{"compound": "monoclinic ordered MoTe1.75S0.25", "space_group": "Cm, #8", "system": "biaxial ε∥ = +3%, (001) plane", "method": "rev-vdW-DF2", "unit-cell parameter a [Å]": 29.45, "unit cell dimension b [Å]": 3.590, "unit-cell edge length c [Å]": 5.977, "density [g/cm^3]": 7.055, "average nearest-neighbor distance ⟨dNN⟩ [Å]": 2.649, "smallest first-neighbour distance of sulfur [Å]": 2.414}
{"compound": "Cd3Zn3STe5", "space_group": "Cm", "system": "-1.5% biaxial strain in the (001) plane, other dimensions held", "method": "DFT-LDA", "directional harmonic mean hole mass ⟨1/mh*⟩⁻¹ [m_e]": 0.202, "strain energy [meV per atom]": 5.055, "average in-plane stress (σxx + σyy)/2 (tensile > 0) [GPa]": -1.948}
{"compound": "tetragonal AlSc2N3", "space_group": "I4/mmm, #139", "method": "PBE0", "theoretical band gap [eV]": 2.08}
{"compound": "rhombohedral ordered Sc0.5In0.5N", "space_group": "R-3m, #166", "system": "external pressure of 8 GPa", "method": "GW (G0W0 from PBE)", "theoretical Eg^dir [eV]": 3.423}